| formula | case | functional | remark | result |
|---|---|---|---|---|
| amorphous In-Ga oxide (In:Ga = 1:1) | O atom (neighbours Ga at 1.90 Å (which has 3 O), In at 2.10 Å (6 O), In at 2.17 Å (6 O); 2.13 Å from the defect) at an O vacancy (charge 0; the missing O was bonded to 1 In and 2 Ga; nearest metals Ga at 1.5 Å, Ga at 1.7 Å, In at 2.3 Å, In at 3.5 Å and In at 3.6 Å), 1 eV broadening, energy scale calibrated to ZnO's measured peak | r2SCAN with half a core hole | such values missed their lab check; a learned potential made the glass | onset of the O K-edge absorption (where the cross-section reaches 0.25 Mb) 530.90 eV; centroid of the O K-edge absorption (over 528 to 548 eV) 538.56 eV; peak energy of the O K-edge absorption (1st of 4 peaks) 533.0 eV; peak energy of the O K-edge absorption (2nd of 4 peaks) 537.1 eV; peak energy of the O K-edge absorption (3rd of 4 peaks) 539.8 eV; peak energy of the O K-edge absorption (4th of 4 peaks) 544.8 eV |
| gas-phase proton-transfer reaction SiHCl3 + CH3C(O)OH → SiCl3OC(CH3)(O) + H2 | - | transition-state theory with Eckart tunneling on r2SCAN-D4//ωB97X-D3(BJ) | the same calculation in ωB97M-V missed its lab check on rates | log10 of the rate constant in cm³ molecule⁻¹ s⁻¹ (100 °C, high-pressure limit) -23.7; log10 of the rate constant in cm³ molecule⁻¹ s⁻¹ (200 °C, high-pressure limit) -21.9; log10 of the rate constant in cm³ molecule⁻¹ s⁻¹ (300 °C, high-pressure limit) -20.7; log10 of the rate constant in cm³ molecule⁻¹ s⁻¹ (400 °C, high-pressure limit) -19.9 |